compound	system	theory	remark	result
ZrN(100) surface carrying 14.3 adsorbed bromine atoms per nm², with no adsorbates beforehand	in-plane supercell area: 0.84 nm2	r²SCAN+rVV10	a rebuilt layer, which a real surface needn't reach; from a provisional projection; its electronic state is in doubt	initial mean ICOHP of the Zr–N back bonds that survive modification, for surface Zr that ends up lifted and bonded to 4 added Br -3.58 eV; mean post-modification ICOHP of the unbroken back bonds to nitrogen for a lifted surface zirconium atom bonded to 4 of the added bromine atoms -5.85 eV
initially bare GaN(10-10) with 6.1 N per nm² removed and 3 F put in place of each	in-plane supercell area: 0.99 nm2	r²SCAN+rVV10	a rebuilt layer, which a real surface needn't reach; from a provisional projection	ICOHP_avg,before of retained Ga–N back bonds for surface Ga that ends up bonded to 1 added F -6.01 eV; final-state average ICOHP of the unbroken back bonds to N of surface Ga atoms having 1 added F neighbours -6.08 eV